Calculations on P2/c InNbO4(010) on R-3c IrF3(01-12) with r2SCAN+rVV10 yield a work per unit area to separate the interface into two free surfaces of 1.77 J m⁻², a smallest cross-interface atomic separation of 2.07 Å and a dipole potential step across the interface of -1.71 eV.
Calculations on CaGe2O5(10-1) [P-1] covered by TiO2(101) [I4_1/amd] with r2SCAN+rVV10 yield a work per unit area to separate the interface into two free surfaces of 1.44 J m⁻², a smallest cross-interface atomic separation of 1.85 Å and a dipole potential step across the interface of 1.80 eV.
Calculations on SrN6(001) [Fddd] covered by Ga2Te5(121) [I4/m] with r2SCAN+rVV10 yield a work per unit area to separate the interface into two free surfaces of 0.311 J m⁻², a smallest cross-interface atomic separation of 2.17 Å and a dipole potential step across the interface of 0.367 eV.
Calculations on ZnO(0001)A [P6_3mc] covered by WS2(0001) [P6_3/mmc] with r2SCAN+rVV10 yield a work per unit area to separate the interface into two free surfaces of 0.582 J m⁻², a smallest cross-interface atomic separation of 2.62 Å and a dipole potential step across the interface of -0.546 eV.
With r2SCAN+rVV10, we obtain for CoSi(100) [P2_13] covered by V8N(100) [P4_2/mnm] a work per unit area to separate the interface into two free surfaces of 5.03 J m⁻², a smallest cross-interface atomic separation of 2.25 Å and a contact potential difference of 0.268 eV.
Calculations on I4/mmm ZrH2(101) on I-42d AgAlTe2(110), fit 2 with r2SCAN+rVV10 (remark: this method failed a lab check: work of separation) yield a work per unit area to separate the interface into two free surfaces of 0.938 J m⁻².
Calculations on Ag2BaSnSe4(010) [I222] covered by CdSe(111)A [F-43m] with r2SCAN+rVV10 yield a work per unit area to separate the interface into two free surfaces of 0.666 J m⁻² and a smallest cross-interface atomic separation of 2.55 Å.
With r2SCAN+rVV10, we obtain for TaN(100) [Fm-3m] covered by Pd2B(110) [Pnnm], fit 2 a work per unit area to separate the interface into two free surfaces of 2.18 J m⁻², a smallest cross-interface atomic separation of 2.13 Å and a contact potential difference of 1.30 eV.
With r2SCAN+rVV10, we obtain for Cmmm Nb5B6(010) on P63/mmc Ru(0001) a work per unit area to separate the interface into two free surfaces of 5.00 J m⁻², a smallest cross-interface atomic separation of 2.45 Å and a contact potential difference of -1.14 eV.
With r2SCAN+rVV10, we obtain for SrMg2Sb2(0001) [P-3m1] covered by VN(100) [Fm-3m] (remark: this method failed a lab check: work of separation) a work per unit area to separate the interface into two free surfaces of 0.791 J m⁻².
Calculations on Ge(111) [Fd-3m] covered by RbBr(100) [Fm-3m] with r2SCAN+rVV10 yield a work per unit area to separate the interface into two free surfaces of 0.297 J m⁻², a smallest cross-interface atomic separation of 2.56 Å and a dipole potential step across the interface of -1.33 eV.
With r2SCAN+rVV10, we obtain for Fm-3m Ag(100) on P21/c Ba3P14(010), fit 3 (remark: this method failed a lab check: work of separation) a work per unit area to separate the interface into two free surfaces of 0.750 J m⁻².
With r2SCAN+rVV10, we obtain for LaH2(111) [Fm-3m] covered by TiAl3(101) [I4/mmm] a work per unit area to separate the interface into two free surfaces of 2.08 J m⁻², a smallest cross-interface atomic separation of 1.88 Å and a contact potential difference of 1.87 eV.
With r2SCAN+rVV10, we obtain for the Ta-ended TaN(10−12) (tungsten carbide structure)/Cd(0001) interface a reversible work per unit area to separate the interface into two free surfaces of 2.57 J m⁻², a work of adhesion Wad (at most 2γ_metal) of 0.919 J m⁻², a θc of 0 deg and an interface distance d_int of 1.77 Å.
With r2SCAN+rVV10, we obtain for Fm-3m Pb(111) on Fm-3m PbS(100) (remark: this method failed a lab check: work of separation) a work per unit area to separate the interface into two free surfaces of 0.591 J m⁻².
With r2SCAN+rVV10, we obtain for SrNb4O6(001) [P4/mmm] covered by Al(100) [Fm-3m] a work per unit area to separate the interface into two free surfaces of 1.11 J m⁻², a smallest cross-interface atomic separation of 1.96 Å and a contact potential difference of 1.31 eV.
Calculations on the Ga2O3(0001) (corundum structure)/Au(001) interface with r2SCAN+rVV10 (remark: this method failed a lab check: a work of adhesion's change between two substrates) yield a reversible work per unit area to separate the interface into two free surfaces of 1.02 J m⁻², a work of adhesion Wad (at most 2γ_metal) of 1.02 J m⁻² and a θc of 105 deg.
Calculations on Pm-3m BaNbO3(100) on P63/mmc Ru(10-10) with r2SCAN+rVV10 yield a work per unit area to separate the interface into two free surfaces of 3.19 J m⁻², a smallest cross-interface atomic separation of 2.12 Å and a contact potential difference of -2.28 eV.
With r2SCAN+rVV10, we obtain for ZnO(11-20) [P6_3mc] covered by YTaO4(001) [P2/c] a work per unit area to separate the interface into two free surfaces of 2.05 J m⁻², a smallest cross-interface atomic separation of 1.93 Å and a dipole potential step across the interface of 1.04 eV.
Calculations on F-43m GaSb(110) on Ia-3 Y2O3(110) with r2SCAN+rVV10 yield a work per unit area to separate the interface into two free surfaces of 0.554 J m⁻², a smallest cross-interface atomic separation of 1.88 Å and a dipole potential step across the interface of 1.38 eV.
With r2SCAN+rVV10, we obtain for Cu(110) [Fm-3m] covered by TiTc(110) [Pm-3m], fit 2 a work per unit area to separate the interface into two free surfaces of 3.97 J m⁻², a smallest cross-interface atomic separation of 2.47 Å and a contact potential difference of 0.0865 eV.
With r2SCAN+rVV10, we obtain for CuInSe2(110) [I-42d] covered by BaSrTi2O6(100) [I4mm] [perovskite (110)] a work per unit area to separate the interface into two free surfaces of 0.981 J m⁻², a smallest cross-interface atomic separation of 2.00 Å and a dipole potential step across the interface of -1.65 eV.
Calculations on P-4m2 AlGaAs2(112) [zincblende (110)] on P63mc GaN(11-20) with r2SCAN+rVV10 yield a work per unit area to separate the interface into two free surfaces of 1.36 J m⁻², a smallest cross-interface atomic separation of 1.89 Å and a dipole potential step across the interface of 0.0843 eV.
With r2SCAN+rVV10, we obtain for P42/mnm CoGa3(100) on Fm-3m Cu(100), fit 4 a work per unit area to separate the interface into two free surfaces of 2.56 J m⁻², a smallest cross-interface atomic separation of 2.36 Å and a contact potential difference of -0.177 eV.
With r2SCAN+rVV10, we obtain for PtTe(0001) [R-3m] covered by Sn(110) [I4_1/amd], fit 2 a work per unit area to separate the interface into two free surfaces of 0.579 J m⁻², a smallest cross-interface atomic separation of 3.05 Å and a contact potential difference of -0.311 eV.
With r2SCAN+rVV10, we obtain for Y2C(0001) [R-3m] covered by DyH2(111) [Fm-3m] a work per unit area to separate the interface into two free surfaces of 1.70 J m⁻², a smallest cross-interface atomic separation of 2.31 Å and a contact potential difference of -1.01 eV.
With r2SCAN+rVV10, we obtain for Y2MoO6(100) [C2/c] covered by TaB(111) [Cmcm] (remark: this method failed a lab check: work of separation) a work per unit area to separate the interface into two free surfaces of 1.58 J m⁻².
Calculations on ZnWO4(010) [P2/c] covered by CuGaSe2(101) [I-42d] with r2SCAN+rVV10 yield a work per unit area to separate the interface into two free surfaces of 0.410 J m⁻², a smallest cross-interface atomic separation of 2.00 Å and a dipole potential step across the interface of -0.00766 eV.
Calculations on Fd-3m Ge(111) on C2/c SrAl4O7(110) with r2SCAN+rVV10 yield a work per unit area to separate the interface into two free surfaces of 1.29 J m⁻², a smallest cross-interface atomic separation of 1.88 Å and a dipole potential step across the interface of 1.86 eV.
With r2SCAN+rVV10, we obtain for SnO2(110) [P4_2/mnm] covered by ZnF2(110) [P4_2/mnm] a work per unit area to separate the interface into two free surfaces of 2.17 J m⁻², a smallest cross-interface atomic separation of 1.94 Å and a dipole potential step across the interface of -0.0470 eV.
With r2SCAN+rVV10, we obtain for InGaSb2(112) [P-4m2] [zincblende (110)] covered by DyH2(110) [Fm-3m] (remark: this method failed a lab check: work of separation) a work per unit area to separate the interface into two free surfaces of 1.05 J m⁻².
Calculations on Pm-3m PrHg(110) on Fm-3m PbTe(110) with r2SCAN+rVV10 (remark: this method failed a lab check: work of separation) yield a work per unit area to separate the interface into two free surfaces of 1.29 J m⁻².